Computed values

[RPBE//rev-vdW-DF2] dissociation of adsorbed PH₂ into PH* and H* on Si-terminated Mo₅Si₃(110) (remark: not checked against measurements): reaction energy with each species adsorbed separately = 0.17 eV
[r2SCAN+rVV10//rev-vdW-DF2] cyclo[C(CH₂CH₃)CH₂CH₂CH₂CH₂]* → cyclo[C(CH₂CH₃)CH₂CH₂CH₂CH]* + H* on Al/Ru-terminated RuAl(110) (remark: not checked against measurements; the slab's lower magnetic state isn't used): reaction energy with each species adsorbed separately = -0.76 eV
[r2SCAN+rVV10//rev-vdW-DF2] step CCHCHCHCHCC* → CHCHCHC* + CHCC* on the θ phase of CuAl₂, (101) facet, Al/Cu-terminated (remark: not checked against measurements; the surface itself rearranges): reaction energy with each species adsorbed separately = 0.11 eV
[r2SCAN+rVV10//rev-vdW-DF2] CH₃OH* dissociation into CH₃O* + H* on the Ru(0001) surface at an acac coverage of 2.5 nm⁻², 1.59 nm² cell, acac: acetylacetonate (remark: not checked against measurements): reaction energy with each species adsorbed separately = -0.41 eV
[r2SCAN+rVV10//rev-vdW-DF2] reaction Ir(CH2CHCHCH2)(Cp)* → Ir(cyclo[CCHCHCHCH])(CH2CHCHCH2)* + H* on Ir(100) (remark: this method puts whole depositions too far uphill; an adsorbate's ring lies on the surface, and has nearly left its metal): reaction energy with each species adsorbed separately = -4.60 eV
[rev-vdW-DF2//r2SCAN+rVV10] otherwise uncovered (110) surface of GaP, reaction PHC(CH3)3* → PH* + H* + CH2C(CH3)2(g) (β-hydride elimination; the group's β H atom goes to a surface P atom that is bonded to its site) at two bonded surface atoms (Ga-PHC(CH3)3 and P-H), periodic surface cell, 1.25 nm² (remark: not checked against measurements): reaction energy to the separated products = 1.58 eV, ΔE_rxn (adsorbed products, before desorption) = 1.18 eV, desorption energy of the gaseous product = 0.41 eV
[HSE06-D3(BJ)//r2SCAN+rVV10] (101̄4) NiCl₂ surface, ligand transfer Cl* + Hdmae → dmae* + HCl (dmae = 2-dimethylaminoethoxide), which hands dmae to a top Ni atom (originally bonded to 5 Cl), 1.44 nm^2 surface supercell (remark: not checked against measurements; the product has a lower form): energy of reaction between the separated reactants and the separated products = -0.20 eV, product desorption energy = 0.35 eV
[HSE06-D3(BJ)//r2SCAN+rVV10] bare (111)-oriented bixbyite In₂O₃ surface, etch step (*Cl)2(*O)2(*OH)InCl → the surface without it + InCl3(g) (InCl3 leaving; once the site has reacted with 3 HCl), supercell cross-section 1.78 nm² (remark: not checked against measurements; other bonds change too): reaction energy to separated products = 2.99 eV, desorption energy of the gas-phase product = 2.87 eV
[optB88-vdW//rev-vdW-DF2] elementary reaction SiH₂I₂* → SiHI₂* + H* on the Si-terminated (111) surface of C54-phase TiSi₂ at a preadsorbed I coverage of 5.9 nm⁻², cell cross-section 1.36 nm^2 (remark: not checked against measurements; the surface itself rearranges; the layer rearranges into a higher form than its reference, and a lower one may exist; the layer has a lower arrangement that the search missed): reaction energy with each species adsorbed separately = 0.13 eV
[rev-vdW-DF2] CH₃C(CH)NH₂* → CH₃C(C)NH₂* + H* on Co/Si-terminated CoSi₂(110) (remark: not checked against measurements): reaction energy with each species adsorbed separately = 0.59 eV
[r2SCAN+rVV10] amorphous GeS2, reaction Ge-S + HBr → Ge-Br + H-S of one molecule with one Ge-S bond, at one 2.35 Å bond picked for a low transition state, with the attacked Ge bonded to 2 S, and the leaving S to 2 Ge at an angle of 83° to the bond (remark: this method missed its lab check on reaction energies; a learned potential made the glass): reaction energy ΔE referenced to the isolated molecule and the bare glass, negative if favorable = -0.89 eV
[optB88-vdW//rev-vdW-DF2] the reaction Al(CH3CH(CH2)CH3)(EtCp)* → Al(EtCp)* + CH3CH(CH2)CH3* on Al-terminated NiAl(100) (remark: this method puts whole depositions too far uphill; an adsorbate's ring lies on the surface, and has nearly left its metal): reaction energy with each species adsorbed separately = -0.31 eV